Simulation summary

Crystal  Symmetry  Theory  Remark  ΔEf [eV/atom]  lab value
Nb3Si2  P4/mbm  r²SCAN  -  -0.71  -
Au5Pd  R32, No. 155  PBEsol  -  -0.04  -
AgAlSO5  C2/c, No. 15  MACE-MPA-0 (machine-learned potential)  -  -1.69  -
Mg2HgO3  Pmmm, No. 47  PBEsol  -  -1.80  -
InAlO3  R3m  LDA  -  -2.63  -
KRbCdSnCl6  R3, No. 146  HSE06  -  -1.53  -
Ag2UO4  I4/mmm, No. 139  HSE06  -  -1.87  -
Cd3HgSn4Se4  P3m1, No. 156  MACE-MPA-0 (machine-learned potential)  -  -0.22  -
ilmenite CdSnO3  R-3  PBEsol  -  -1.52  -
KC2S2  I4/mmm, No. 139  r²SCAN  -  -0.30  -
GaBF4  I-42m, No. 121  RPA@r²SCAN  -  -2.58  -
InAlPBi  P-4m2  LDA  -  -0.08  -
LaRu2B2  Fddd, No. 70  r²SCAN+rVV10  -  -0.58  -
Rb2AuBi  Cmcm, No. 63  r²SCAN  -  -0.52  -
SbCu  P63/mmc, No. 194  optB88-vdW  -  0.12  -
HfTiZnGa  I-4m2, No. 119  MS-B86bl  -  -0.37  -
Fe2IrZn  P4/mmm, No. 123  r²SCAN  -  -0.14  -
LiYSe2  P3m1, No. 156  AM05  doubtful: it includes the strain energy of another functional's geometry  -1.67  -
Ga2AlPAs2  I-4m2, No. 119  LDA  -  -0.38  -
HfWGe2Si2  P4mm, No. 99  WC  doubtful: it includes the strain energy of another functional's geometry  -0.30  -
ZrSn3S8  R-3m, No. 166  LDA  doubtful: it includes the strain energy of another functional's geometry  -0.75  -
W2IrPt  Pmmm, No. 47  OFR2  -  -0.24  -
RbIn2BiI6  R3, No. 146  optB86b-vdW  doubtful: it includes the strain energy of another functional's geometry  -0.93  -
LaScTa2O8  C2, No. 5  PBEsol  -  -3.21  -
Ca4Mg4Sn3Ge  I4mm, No. 107  optB86b-vdW  doubtful: it includes the strain energy of another functional's geometry  -0.59  -
RbCaIrH6  F-43m, No. 216  N12  -  -0.30  -
Ca3In6BiSb2  C2/m, No. 12  HSE06  -  -0.44  -
K2MoF5  P4/mmm, No. 123  HSE06  not the ground state; doubtful: two programs disagree under PBEsol  -2.72  -
InGaY4N6  Cm, No. 8  LDA  doubtful: it includes the strain energy of another functional's geometry  -1.38  -
Ca3N2  P63/mmc  MACE-MPA-0 (machine-learned potential)  -  -0.74  Ca3N2 (pseudo-hexagonal): formation enthalpy -105 kcal/mol (298 K)
Y2Co2Ga  Immm, No. 71  r²SCAN  -  -0.29  -
LiZrIn6  P4/mmm, No. 123  HSE06  doubtful: it includes the strain energy of another functional's geometry  -0.23  -